DFT results

When tetragonal CaRhNiPb2 (I-4m2, tetragonal) is calculated with GGA-PBEsol, the formation energy per atom is -0.12 eV per atom.